DFT results

Task: estimate the DFT (r2SCAN) result for an O atom (neighbours Ga at 1.79 Å (which has 4 O), Zn at 1.98 Å (3 O), In at 2.11 Å (6 O); 3.61 Å from the defect) at an O vacancy holding one H (charge -1; as H on metal; the missing O was bonded to 1 In, 1 Ga and 2 Zn; nearest metals Ga at 2.0 Å, In at 2.1 Å, Zn at 2.3 Å, Zn at 2.4 Å and In at 3.6 Å) in amorphous InGaZnO4 (remark: not checked against measurements; a learned potential made the glass; it may ionize in a larger cell; metals trap two of the electrons, and in HSE06 such forms are almost never as stable as charge +1; without the cell's charged background, about 0.2 eV higher per unit of positive charge; with the core hole its sign may differ).
Answer: initial-state O 1s binding-energy shift (relative to its element's mean in the defect-free film) -0.80 eV and initial-state O 1s binding-energy shift (relative to the same atom without the defect) -0.67 eV

Task: estimate the DFT (r2SCAN) result for intergranular diffusion of C along the Σ9 (221)[1-10] symmetric tilt boundary in fcc Rh (remark: this method missed its lab check).
Answer: migration barrier of the interstitial C (along [1-10]) 0.47 eV and migration barrier of the interstitial C (along [11-4]) 1.82 eV

Q: What does CCSD(T)//ωB97X-D3(BJ) give for BHBr → BH + Br (gas phase) (remark: not checked against measurements)?
A: The bond dissociation energy at 0 K is 3.49 eV.

Task: estimate the ωB97M(2)//PBE0-D3(BJ) result for the gas-phase reaction Nb(OMe)5 + NH3 → Nb(NH2)(OMe)4 + MeOH (remark: not checked against measurements).
Answer: reaction enthalpy at 298 K 49.5 kJ/mol

Q: What does CCSD(T)//ωB97X-D3(BJ) give for gaseous WO(NMe2) (name: (dimethylamido)oxotungsten) (remark: not checked against measurements)?
A: The vertical electron affinity is 1.10 eV.

Q: What does rev-vdW-DF2 give for cyclo-C(CCH)CHCH(O)CHCH adsorbed on Ru(10-11) (remark: this method missed its lab check)?
A: The formation energy (against CH4(g), H2O(g) and H2(g)) is 5.89 eV.

Q: What does r2SCAN+rVV10 give for one N2 molecule in BPSG with an atomic ratio B:P:Si = 3:2:14 (modeled as Si28B6P4O75) (TS at the diffusion bottleneck of one supercell, ring containing 7 Si, 1 B, 3 P and 11 O, centred 2.39 Å from the nearest atom of the undistorted network, closest approach N···O 2.58 Å) (remark: the glass is a bond-switching model)?
A: The Bader charge of the molecule is -0.01 e, the bond length in the molecule is 1.112 Å, the largest displacement of an atom of the glass is 0.53 Å and the strain energy of the glass is 0.29 eV.

Q: What does rev-vdW-DF2//r2SCAN+rVV10 give for the removal of one surface atom as Cu(g) on N adsorbed on clean Cu(110), coverage 8.4 nm⁻² (0.72 nm² supercell) (remark: not checked against measurements; a rebuilt layer, which a real surface needn't reach; an upper bound)?
A: The removal energy (at the easiest site found, with any ligands taken from the surface) is 3.67 eV.

Q: What does r2SCAN+rVV10 give for the reaction O-H* + Hf(MeCp)2Me(OMe) → O-Hf(MeCp)2Me* + MeOH (Hf(MeCp)2Me(OMe) = methoxo(methyl)bis(methylcyclopentadienyl)hafnium) at a full inhibitor layer of acetylacetone (enol) (bound by Hacac + OH* → C5H7O2* + H2O; 3.3 per nm²), less one molecule per cell, on OH-terminated amorphous HfO2 (6.7 OH nm⁻²) (surface cell area 1.19 nm²) (remark: not checked against measurements; a surface atom is drawn up, over an unknown barrier; one patch of a glass that a learned potential made)?
A: The reaction energy (from the separated reactants to the separated products) is 0.61 eV.

Q: What does transition-state theory on RPBE//r2SCAN+rVV10 give for the etch step (*Si)2Ge(OH)2 + H2O(g) + H2O(g) → (*Si)Ge(OH)3 + *SiH + H2O(g) (H2O breaking the Ge-Si back bond, with a second H2O as the proton's relay; once the site has reacted with 1 H2O) on H-covered Si0.5Ge0.5(100) surface (2×1, 1 H on each dimer atom) (cleavage of the 2.40 Å bond of the Ge initially coordinated by O at 1.79 and 1.81 Å and Si at 2.40 and 2.41 Å, cell area 1.22 nm²) (remark: r2SCAN+rVV10 missed its lab check on barriers; one random arrangement of the alloy)?
A: The log10 of the rate constant of crossing the barrier in s⁻¹ (from the adsorbed state, 25 °C) is -27.9 and the log10 of the rate constant of crossing the barrier in s⁻¹ (from the adsorbed state, 250 °C) is -11.0.

Q: What does HSE06+D3(BJ)//r2SCAN+rVV10 give for a single Rh adatom on monolayer MoSe2 (unreacted on the surface) (remark: the same calculation in r2SCAN+rVV10 missed its lab check)?
A: The binding energy against the free atom (positive if bound) is 2.50 eV.

Q: What does r2SCAN-D4//ωB97X-D3(BJ) give for dissociative electron attachment to gas-phase TaOCl3 yielding TaCl3⁻ + O (remark: not checked against measurements; a ground state's spin is unsure)?
A: The thermochemical threshold energy at 0 K is 6.97 eV.

Q: What does DFT (r2SCAN) give for oxygen vacancy (V_O) in amorphous indium gallium zinc oxide with In:Ga:Zn = 1:4:1 (model 2 (174 atoms/cell)) (remark: a learned potential made the glass; not checked against measurements)?
A: The long-range migration barrier from the deepest site (charge +2) is 1.17 eV.

Task: estimate the ωB97M-V without VV10//ωB97X-D3(BJ) result for gaseous AuMe2 (name: dimethylgold) (remark: not checked against measurements).
Answer: mean static electronic polarizability 10.8 Å³

Task: estimate the rev-vdW-DF2//r2SCAN+rVV10 result for the reaction MgH* + F* → Mg vacancy + MgHF(g) at a top Mg atom (originally bonded to 5 F) on MgF2(110) (1.58 nm² cell) (remark: not checked against measurements; a state may be metastable).
Answer: desorption energy of the etch product 4.60 eV

Q: What does harmonic transition-state theory on RPBE//rev-vdW-DF2 give for the reaction NH2* + O* → NH* + OH* on the Mo(111) surface?
A: The log10 of the forward rate constant in s⁻¹ (200 °C, per site at unit coverages) is 6.1, the log10 of the forward rate constant in s⁻¹ (300 °C, per site at unit coverages) is 7.3, the log10 of the forward rate constant in s⁻¹ (400 °C, per site at unit coverages) is 8.1 and the log10 of the backward rate constant in s⁻¹ (300 °C, per site at unit coverages) is 10.1.

Q: What does r2SCAN+rVV10 give for a shorted capacitor of polar (Pca21) ZrO2 (001) between LaO-ended LaNiO3(001) electrodes (8 cation planes thick, cubic perovskite LaNiO3 strained to fit the film, abrupt single-domain model, polarization counted from cubic fluorite, planes counted from the interface that the polarization points away from) (remark: not checked against measurements; the electrode is strained by up to 5.7%; an electrode reconstructed)?
A: The out-of-plane polar cation-anion offset in cation plane 2 is 0.28 Å, the out-of-plane polar cation-anion offset in cation plane 3 is 0.28 Å, the out-of-plane polar cation-anion offset in cation plane 4 is 0.28 Å, the out-of-plane polar cation-anion offset in cation plane 5 is 0.28 Å, the out-of-plane polar cation-anion offset in cation plane 6 is 0.27 Å and the out-of-plane polar cation-anion offset in cation plane 7 is 0.27 Å.

Q: What does scalar-relativistic PBE0 give for a free pair of neutral boron and germanium atoms (lowest-energy electronic solution found, vs. two non-interacting atoms) (remark: not checked against measurements)?
A: The interaction energy (1.4 Å apart) is 2.485 eV, the interaction energy (1.5 Å apart) is 0.285 eV and the interaction energy (1.6 Å apart) is -1.349 eV.

Task: estimate the TASK result for an O vacancy in the near-interface region of crystalline monoclinic HfO2(001) on amorphous SiO2 (3.4 Å deep in the a-SiO2 layer measured from interface 1, bonded to 2 Si) (remark: one site in one model; shallow levels aren't counted).
Answer: stable charge with the Fermi level at the VBM of monoclinic HfO2 2 e and stable charge with the Fermi level at the CBM of monoclinic HfO2 0.00 e

Task: estimate the DFT (r2SCAN) result for interstitial O in amorphous Ga-Zn-O with an Ga/Zn atomic ratio of 1/1 (site forming a peroxide in charge state 0, one O bonded to Ga (1.88 Å) and Zn (1.99 Å), the other to two Zn (1.98 and 1.98 Å), Fermi level at the CBM, relative to ½O2) (remark: a learned potential made the glass; not checked against measurements, and a related check on crystals missed; one site in one model).
Answer: formation energy (charge 0) 0.84 eV and formation energy (charge -2) -0.72 eV

Task: estimate the HSE06 ΔSCF on r2SCAN geometries result for an O atom (of a hydroxyl; neighbours Ga at 1.95 Å (which has 5 O), In at 2.09 Å (6 O), In at 2.49 Å (6 O); H at 0.971 Å; 0.97 Å from the defect) at interstitial H (charge +1; as a hydroxyl; nearest metals Ga at 2.5 Å, Ga at 2.6 Å, In at 2.7 Å, In at 3.0 Å and In at 3.0 Å) in amorphous oxide of In and Ga in the atomic ratio 1:1 (remark: a learned potential made the glass; without the cell's charged background, about 0.2 eV higher per unit of positive charge).
Answer: core-level O 1s binding-energy shift (relative to its element's mean in the defect-free film) 1.74 eV

Task: estimate the LAK on r2SCAN geometries result for an In atom (bonded to 5 O at 2.03 to 2.23 Å) in amorphous indium gallium zinc oxide with an atomic ratio of In:Ga:Zn = 10:1:1 (pristine, quenched model 4) (remark: such values missed their lab check, which had only other elements; a learned potential made the glass).
Answer: quadrupole coupling C_Q of ¹¹⁵In 81 MHz

Task: estimate the PBEsol ΔSCF on r2SCAN+rVV10 geometries result for a surface Si atom (bonded to 3 O, and to O of the adsorbate; 1.6 Å below the adsorbate-free surface's top heavy atom) beside reacted Hf(OMe)4 (split into C3H9HfO3 (on O and Si) and CH3O (on Si)) on dried amorphous SiO2, with strained, exposed Si and 1.4 free OH per nm² (coverage 0.69 per nm²) (remark: its lab check passed, but had no case like this; one small patch, and a learned potential made the glass; the surface is metastable, as it has a lower form; other products may be lower).
Answer: core-level Si 2p3/2 binding energy (from the vacuum level of the adsorbate-free surface, calibrated to one measured line) 109.38 eV and core-level Si 2p3/2 binding-energy shift (relative to the substrate's own line) 0.81 eV

Q: What does CCSD(T)//ωB97X-D3(BJ) give for the gas-phase ion-pair formation e⁻ + AlMe(SMe) → AlMe⁺ + SMe⁻ + e⁻ (remark: not checked against measurements)?
A: The thermochemical threshold energy at 0 K is 8.33 eV.

Q: What does HSE06-D3(BJ)//r2SCAN+rVV10 give for the etch reaction HfF4(s) + PEt3(g) → HfF4(PEt3)(g) of bulk solid HfF4 in C2/c (remark: only r2SCAN+rVV10 has a lab check's verdict)?
A: The overall reaction energy per atom removed is 1.34 eV.

Q: What does r2SCAN+rVV10 give for the reaction Zr(acac)* + F* + Hacac(g) → Zr(acac)2* + HF(g) at a top Zr atom (originally bonded to 6 F) on β-ZrF4 (100) facet (1.54 nm² supercell) (remark: not checked against measurements; crowded by its periodic images)?
A: The reaction energy of the ligand's uptake is -0.40 eV.

Q: What does rev-vdW-DF2 give for the surface reaction CpAl(N(CH3)2)2(ads) → Al(N(CH3)2)2(ads) + Cp(ads) on Al/Rh-terminated RhAl(110) (remark: this method missed its lab check; an earlier saddle may be higher)?
A: The activation barrier from the adsorbed reactant is 0.08 eV and the energy of the transition state relative to the gas-phase reactant is -2.83 eV.

Q: What does r2SCAN-D4//ωB97X-D3(BJ) give for the gas-phase dissociative ionization e⁻ + Zn(OH)(dmap) → Zn(dmap) + OH⁺ + 2 e⁻ (dmap: 1-dimethylamino-2-propoxo) (remark: not checked against measurements)?
A: The thermochemical threshold energy at 0 K is 17.19 eV.

Task: estimate the ωB97X-D3(BJ) result for gaseous OsOCl⁻ (singlet, anion of: chlorooxoosmium).
Answer: Os-O distance 1.682 Å, Os-Cl distance 2.298 Å and Cl-Os-O angle 180 degrees

Q: What does r2SCAN+rVV10 give for a shorted capacitor of polar (Pca21) HfO2 (001) between Al(111) electrodes (8 cation planes thick, fcc Al strained to fit the film, abrupt single-domain model, polarization counted from cubic fluorite) (remark: not checked against measurements)?
A: The mean out-of-plane polar cation-anion offset in the bulk is 0.29 Å.

Q: What does r2SCAN-D4//PBE0-D3(BJ) give for the gas-phase reaction PEt3 + H2O → PEt2(OH) + C2H6 (remark: not checked against measurements; the barrier from the reactants' complex may be much higher)?
A: The activation enthalpy at 298 K (one step, from separated reactants) is 278.8 kJ/mol.

Q: What does r2SCAN-D4//ωB97X-D3(BJ) give for the gas-phase ion-pair formation e⁻ + MoCl5(NMe3) → MoCl5⁻ + NMe3⁺ + e⁻ (remark: not checked against measurements)?
A: The thermochemical threshold energy at 0 K is 4.42 eV.